compound; symmetry; case; functional; work function [eV]
Nb5Si4; P4_12_12; (100) slab; r²SCAN; 4.3